GeTe₃ (R-3m, #166) | vdW-DF3-opt2 | average volume per atom: 28.8 Å^3/atom
MgGeN2 (I-42d), (110) surface | r²SCAN+rVV10 | surface energy σ: 2.12 J/m2